DFT results

| formula | symmetry | theory | magnetic moment per atom [μB per atom] |
|---|---|---|---|
| thorium monosilicide | #63 | DFT-r2SCAN | 0.00 |
| Rb₂Se₃ | #36 | r²SCAN+rVV10 | 0.00 |
| CsNbTe₃ | #186 | DFT-r2SCAN | 0.00 |
| barium hexafluorosilicate | #166 | r²SCAN+rVV10 | 0.00 |
| Zr2CS | R-3m | DFT-r2SCAN | 0.00 |
| LaNiGa₂ | #63 | r²SCAN+rVV10 | 0.00 |
| Cs₂LiScBr₆ | #164 | r²SCAN+rVV10 | 0.00 |
| CuAuSn₂ | #164 | DFT-r2SCAN | 0.00 |